{"formula": "an isolated pair of neutral Cl and La atoms", "case": "lowest electronic state found, relative to the separate atoms", "xc": "scalar-relativistic MP2", "remark": "not checked against measurements", "pair potential V(r) at r = 0.9 Å [eV]": 249.4, "pair potential V(r) at r = 1 Å [eV]": 170.5, "pair potential V(r) at r = 1.1 Å [eV]": 116.9, "pair potential V(r) at r = 1.2 Å [eV]": 78.30, "pair potential V(r) at r = 1.3 Å [eV]": 51.95, "pair potential V(r) at r = 1.4 Å [eV]": 34.35}
{"formula": "ZnInGaO4", "sg": "R3m", "case": "Rh on In's site, with the pure elements as reservoirs", "xc": "rev-vdW-DF2 with HSE06 band edges", "remark": "not checked against measurements", "defect formation energy at mid-gap [eV]": 2.25, "q minimizing the formation energy E_f(q) at EF = Eg/2 above the VBM [e]": 0.00}
{"formula": "hexagonal lanthanum sesquioxide", "sg": "P-3m1, no. 164", "case": "aluminum-for-lanthanum substitution (Al_{La}), charge +1, spin 1/2, about Cs symmetry, nucleus: La with 7 O at 2.34 to 2.80 Å, 2.8 Å from the atom with the most spin, mean of 2 alike", "xc": "HSE", "remark": "the isotropic part lacks core polarization", "¹³⁹La Fermi contact hyperfine coupling [MHz]": -10.7, "anisotropic HF constant b of ¹³⁹La (defined by A∥ = a + 2b) [MHz]": -1.01}
{"formula": "bare GaAs(110)", "case": "intact adsorbed pyridine, coverage 0.74 per nm²", "xc": "r2SCAN on r2SCAN+rVV10 geometries", "vacuum-level shift upon adsorption (vs. the adsorbate-free surface) [eV]": -1.05}
{"formula": "NH2NH(a) → NHNH(a) + H(a) on the W(110) facet", "xc": "rev-vdW-DF2", "remark": "not checked against measurements", "energy of reaction with all species adsorbed separately [eV]": -0.81}
{"formula": "gallium monophosphide", "case": "nitrogen-for-phosphorus substitution (N_{P}), charge 0, Td symmetry, atom: the defect's N, with 4 Ga as neighbours", "xc": "r²SCAN", "ωE (stiffest axis, all other atoms clamped) [cm^-1]": 464, "second-highest vibrational wavenumber from the single-atom partial Hessian (all other atoms frozen) [cm^-1]": 463, "Einstein wavenumber along the softest principal axis (all other atoms fixed) [cm^-1]": 463}
{"formula": "alpha-Ga2O3", "sg": "R-3c", "case": "interstitial Fe, charge +2, 4 unpaired electrons", "xc": "HSE", "nearest-neighbor Fe–O distance (6 O atoms) [angstrom]": 2.05, "force constant k of the Fe–O stretch (6 nearest O atoms) [eV/Å²]": 5.8, "nearest-neighbor Fe–Ga distance (2 Ga atoms) [angstrom]": 2.33, "force constant k of the Fe–Ga stretch (2 nearest Ga atoms) [eV/Å²]": 8.8}
{"formula": "the gas-phase silylation CoCp2 + SiH4 → Co(SiH3)Cp + CpH", "xc": "PW6B95-D3(BJ)//ωB97X-D3(BJ)", "remark": "not checked against measurements", "molar reaction enthalpy ΔrH at T = 298 K [kJ mol⁻¹]": 147.8}
{"formula": "CH2CHCC(a) → CHCHCC(a) + H(a) on the Mo(321) facet", "xc": "harmonic transition-state theory on rev-vdW-DF2", "remark": "this method missed its lab check on barriers", "log10 kf(200 °C) in s⁻¹": 8.6, "log10 kf(300 °C) in s⁻¹": 9.4, "log10 kf(400 °C) in s⁻¹": 10.0, "log10 of the backward rate constant in site⁻¹ s⁻¹ at 300 °C and unit coverages": 4.8}
{"formula": "gaseous WF2(NH2)", "case": "name: amidodifluorotungsten", "xc": "ωB97M-V//ωB97X-D3(BJ)", "remark": "a ground state's spin is unsure", "lowest-energy spin multiplicity": 2}
{"formula": "β-Si3N4(0001) with 6.0 surface NH2 and 6.0 surface NH species per square nanometre", "case": "reaction N-SiH(NMe2)2* + H → N-SiH(NMe2)(NMeCH2)* + H2 (hydrogen abstraction by a radical; following N-H* + SiH(NMe2)3 → N-SiH(NMe2)2* + HNMe2; the grafted Si is bonded to one NH of the surface), lateral cell area of 1.50 nm²", "xc": "transition-state theory on ωB97M-V//r2SCAN+rVV10 with a CCSD(T) cluster correction", "remark": "not checked against measurements", "base-10 logarithm of the per-site rate (s⁻¹, per free site) of barrier crossing from the gas at 1 Torr and 100 °C": 2.9, "base-10 logarithm of the per-site rate (s⁻¹, per free site) of barrier crossing from the gas at 1 Torr and 200 °C": 3.4, "base-10 logarithm of the per-site rate (s⁻¹, per free site) of barrier crossing from the gas at 1 Torr and 300 °C": 3.8, "base-10 logarithm of the per-site rate (s⁻¹, per free site) of barrier crossing from the gas at 1 Torr and 400 °C": 4.0}
{"formula": "nitrogen substituting for oxygen in amorphous indium gallium zinc oxide (In:Ga:Zn = 4:1:1)", "case": "in place of an O atom that had three In neighbors at 2.08, 2.12 and 2.13 Å, Fermi level at the bottom of the conduction band, with 1/2 N2 and 1/2 O2 as references", "xc": "r²SCAN", "remark": "a learned potential made the glass; not checked against measurements, and a related check on crystals missed; a single hole may be bound too weakly; one site in one model", "energy of formation for charge state 0 [eV]": 4.38}
{"formula": "MeOH adsorbed on bare monoclinic ZrO2(-111)", "case": "molecularly adsorbed at 0.75 per nm²", "xc": "HSE06-D3//r2SCAN+rVV10", "adsorption energy, defined as E(adsorbate/surface) − E(surface) − E(free adsorbate) [eV]": -1.40}
{"formula": "cyclo[CH2CHCHCHCHCH] adsorbed on Si-terminated C49-TiSi2(021) (axes a < c < b)", "xc": "rev-vdW-DF2", "remark": "this method missed its lab check; the surface itself rearranges", "formation energy with CH4(g) and H2(g) as reference states [eV]": 5.55}
{"formula": "(21-33) twin grain boundary in WC-structured MoP", "xc": "r2SCAN + Landauer transport", "remark": "this method missed its lab check on pure metals' clean boundaries", "RA [fΩ m²]": 2.26, "mean reflection coefficient for electrons [%]": 61.1, "G/A (Landauer) [×10¹⁵ S/m²]": 0.2707}
{"formula": "oxygen vacancy in amorphous indium–gallium–zinc oxide (In:Ga:Zn atomic ratio 3:1:2)", "case": "sample #1, 168 atoms", "xc": "HSE", "remark": "a learned potential made the glass; not checked against measurements; the RPA puts such levels lower in energy; corrected for the glass's own relaxation", "depth of the thermodynamic transition level ε(+2/0) below the CBM, using the most stable site for each charge [eV]": -0.66}
{"formula": "CH3C(CH2)OH(ads) on CoSi2(110) with Co/Si termination", "xc": "rev-vdW-DF2", "remark": "this method missed its lab check on binding energies", "Gibbs free energy change on adsorption (harmonic) at 200 °C and 10 Pa [eV]": 0.12, "Gibbs free energy change on adsorption (harmonic) at 300 °C and 10 Pa [eV]": 0.41, "Gibbs free energy change on adsorption (harmonic) at 400 °C and 10 Pa [eV]": 0.69}
{"formula": "gallium mononitride", "case": "osmium-for-gallium substitution (Os_{Ga}), spin-polarized, total moment 1 μB at charge state +2 and 0 μB at charge state +1", "xc": "r²SCAN", "remark": "such values missed their lab check", "reorganization energy in charge state +2, from the optimized geometry of charge state +1 [eV]": 0.45, "Huang-Rhys parameter for charge state +2, from the relaxed geometry of charge state +1": 9.2, "effective vibrational energy ħΩ of the charge +2 state along the +2/+1 configuration coordinate [meV]": 40, "reorganization energy in charge state +1, from the optimized geometry of charge state +2 [eV]": 0.46, "Huang-Rhys parameter for charge state +1, from the relaxed geometry of charge state +2": 9.6, "effective vibrational energy ħΩ of the charge +1 state along the +2/+1 configuration coordinate [meV]": 40}
{"formula": "indium monophosphide", "case": "zirconium-for-indium substitution (Zr_{In})", "xc": "r2SCAN+rVV10 with HSE06 band edges", "remark": "a further charge may be stable; this method missed its lab check", "highest stable charge q [e]": 1, "lower end of the stable charge-state range [e]": 0.00}
{"formula": "(101) surface of α-cristobalite SiO2 with a single-silanol density of 4.9 nm⁻²", "case": "C atom (in a molecule with no bond to the surface; bonded to 3 H and C; one of 2 alike) of intact adsorbed acetylacetone (enol), adsorbed at a surface density of 0.61 × 10¹⁴ per cm²", "xc": "PBEsol ΔSCF on r2SCAN+rVV10 geometries", "remark": "its lab check passed, but had no case like this", "BE(C 1s) relative to E_vac of the surface prior to adsorption (single-line experimental calibration) [eV]": 290.80}
{"formula": "bare platinum(111)", "case": "reaction [C2H3O2]* + MoCl5 → Cl* + [C2H3O2]MoCl4* at a full inhibitor layer of acetic acid (bound by AcOH → C2H3O2* + ½ H2; 7.2 per nm²), supercell area 1.67 nm², p_gas = 10 Pa", "xc": "transition-state theory on r2SCAN+rVV10", "remark": "not checked against measurements; an unconfirmed saddle; each molecule is taken to wait as the bound ion; with estimated vibrations", "log10 of the reactive sticking coefficient at 400 °C": -16.5}
{"formula": "adsorbed cyclo[C(CH2CH3)(SiI3)CHCHCHCH] on the Ni-terminated δ-Ni2Si(100) surface (axes b < a < c)", "xc": "detailed balance with unit sticking on optB88-vdW//rev-vdW-DF2", "remark": "the same calculation in rev-vdW-DF2 missed its lab check on binding energies", "log10 of the desorption rate constant in s⁻¹ at 200 °C": -1.2, "log10 of the desorption rate constant in s⁻¹ at 300 °C": 2.5, "log10 of the desorption rate constant in s⁻¹ at 400 °C": 5.1}
{"formula": "freestanding (111)-oriented HfO2 thin film 3 cation layers thick, cut from the ferroelectric orthorhombic Pca2_1 phase", "case": "polar axis along c, 4 × (O → 2 F) per face per 45 Å² cell, face polarity as cut", "xc": "HSE06 on r2SCAN+rVV10 geometries", "remark": "not checked against measurements", "total energy of the corresponding bulk phase relative to the bulk m-phase (P21/c) [meV per cation]": 72.4}
{"formula": "gaseous ZrF2(OH)2", "case": "name: difluorodihydroxozirconium", "xc": "ωB97M-V//ωB97X-D3(BJ)", "remark": "not checked against measurements; the ion is at best metastable; a dipole-bound anion wouldn't show in this basis", "adiabatic electron affinity (AEA) [eV]": -0.13}
{"formula": "elemental ruthenium", "case": "structure optimized with r2SCAN", "xc": "HSE06 + Boltzmann transport with a constant mean free path", "remark": "the same calculation in r2SCAN missed its lab check", "Hall carrier concentration nH at 295 K (from the magnitude of the mean RH) [×10²² cm⁻³]": 24.7, "Hall mobility μH at 295 K per nanometer of mean free path [cm2/V·s]": 0.544}
{"formula": "an O vacancy with 2 La in place of 2 Hf beside it near the interface of amorphous HfO2 on amorphous In2O3", "case": "5.4 Å into the amorphous HfO2 from interface 1", "xc": "r²SCAN", "remark": "one site in one model; the same calculation in HSE06 missed its lab check", "ε(+2/0) − E_VBM, a-In2O3 [eV]": 0.44}
{"formula": "polar orthorhombic (Pca21) ZrO2 with Ba on 3.12% of the cation sites and compensating vacancies on 1.56% of the O sites", "case": "(111) film at +3% biaxial strain, one quasi-random Zr31BaO63 cell", "xc": "LDA", "remark": "not checked against measurements", "direction-averaged clamped-strain static permittivity": 30.0, "εzz^S (static, z along the film normal)": 29.1, "mean optical dielectric constant": 5.44, "ε11^S (static, a = long axis)": 23.8, "clamped static relative permittivity along b": 31.0, "static relative permittivity εr along the polar c-axis at constant strain": 35.3}
{"formula": "gaseous Cu(acac)(C2H4)", "case": "name: (acetylacetonato)(ethylene)copper", "xc": "r2SCAN-D4//ωB97X-D3(BJ)", "remark": "not checked against measurements; an electronic state is unsure", "vertical IE [eV]": 7.79}
{"formula": "N on O's site with added F near the interface of amorphous Al2O3 on amorphous InGaZnO4", "case": "6.5 Å into the amorphous InGaZnO4 from interface 1", "xc": "HSE", "remark": "one site in one model", "total spin magnetization in charge state +2 [Bohr magnetons]": 2, "Hirshfeld spin moment of the N atom carrying the most spin, charge state +2 [Bohr magnetons]": 1.08}
{"formula": "the gas-phase dissociative ionization e⁻ + iPrNH2 → CH3CH(CH2)NH2⁺ (rearranged) + H + 2 e⁻", "case": "parent molecule: isopropylamine", "xc": "ωB97M-V//ωB97X-D3(BJ)", "0 K thermochemical threshold energy [eV]": 9.00}
{"formula": "the gas-phase ion-pair formation e⁻ + PbOCl → PbCl⁺ + O⁻ + e⁻", "xc": "r2SCAN-D4//ωB97X-D3(BJ)", "remark": "not checked against measurements", "0 K thermochemical threshold energy [eV]": 8.83}
{"formula": "an isolated pair of neutral F and Ba atoms", "case": "lowest electronic state found, head-on collision, by centre-of-mass energy", "xc": "scalar-relativistic MP2", "remark": "not checked against measurements", "closest-approach distance at 1000 eV [angstrom]": 0.4935, "closest-approach distance at 3000 eV [angstrom]": 0.3266}